Calculated properties

Q: What does r2SCAN+rVV10 give for rhombohedral Rb2HTeI (R3m, no. 160)?
A: The incompressibility is 11 GPa.

Q: What does HSE06, on the structure from r2SCAN+rVV10 give for rhombohedral HfGeS3 (R3c, no. 161)?
A: The HSE06 electronic dielectric constant is 10.18.

Q: What does r²SCAN give for monoclinic Ac4SbS3 (C2/m, no. 12)?
A: The incompressibility is 68 GPa.

Task: estimate the HSEsol result for orthorhombic InKSb4 (Pnma, no. 62).
Answer: calculated bandgap 0.70 eV

Task: estimate the HSE06 result for tetragonal CuCaSF (P4/nmm, no. 129).
Answer: calculated direct gap Eg^dir 2.91 eV

Q: What does DD-r2SCANH with spin-orbit coupling give for tetragonal Al2ZnSiAs4 (I-4, no. 82)?
A: The calculated bandgap is 1.85 eV.

Q: What does r²SCAN give for FeGe (Pnma)?
A: The theoretical density is 7.73 g cm⁻³, the decomposition energy ΔEd (compound minus competing phases) is 111 meV per atom, the cohesive energy is 4.21 eV/atom and the electronic DOS g(EF) is 0.33 per eV per atom.

Task: estimate the PBEsol result for orthorhombic metallic silver (Pnnm, no. 58).
Answer: E_f 0.03 eV/atom

Q: What does r2SCAN+rVV10 give for a (112)-oriented surface of tetragonal beryllium silicon nitride (P-4m2, no. 115)?
A: The ionization energy is 6.41 eV.

Task: estimate the r²SCAN result for monoclinic Ir4YbGe2P10 (C2/m, no. 12).
Answer: modulus of rigidity (G) 116 GPa and modulus of elasticity in tension 283 GPa

Task: estimate the r²SCAN result for tetragonal Zr2ScMgN4 (P4/mmm, no. 123) (spin-orbit: if heavy).
Answer: 300 K resistivity of 8-nm-wide square nanowires from r2SCAN, corrected for spin-orbit interaction where applicable 28.0 micro-ohm cm

Q: What does r2SCAN+rVV10 give for a (10-14)-oriented surface of rhombohedral MgB2N2 (R-3m, no. 166)?
A: The ionization energy is 2.36 eV.

Task: estimate the isotropic Eliashberg theory in r2SCAN result for hexagonal TiMgScB6 (P6/mmm, no. 191).
Answer: Tc obtained from the isotropic Eliashberg equations with the r²SCAN functional 0.4 K

Task: estimate the HSE06 result for tetragonal Ga2MgGeP4 (I-42m, no. 121) (remark: with a line 92% as strong at 367 cm⁻¹).
Answer: position of the strongest IR peak (HSE06) 389 1/cm

Task: estimate the r2SCAN+U result for CuPdPt2O7 (Cmmm).
Answer: incompressibility 127 GPa

Q: What does HSE06 give for CuAu-ordered AlGaAs2?
A: The calculated direct gap Eg^dir is 1.91 eV.